Calculated properties

formula, symmetry, case, theory, remark, result
Bi2SnGeO7, Imma, -, rSCAN, doubtful: it includes the strain energy of another functional's geometry, formation energy per atom -1.65 eV/atom
orthorhombic Rh₂Co₂NiPtAl₆, Imm2, -, GGA-PBEsol, -, volume 12.6 Å³/atom
rhombohedral Bi, R-3m, "Sb substituting for Bi, 12.5% Sb", WC, doubtful, density of states within about 0.4 eV of the Fermi energy 0.216 states/eV per atom
rhombohedral Mg₆ZnS₇, R3̄m, "Al substitutional on Mg (site 2 of 3), 16.7% Al doping", GGA-PBEsol, -, lattice parameter a 3.646 Å; lattice constant c 62.26 Å; average nearest-neighbor distance at the 6-coordinate dopant site 2.502 Å; relative change in volume per atom -0.396 %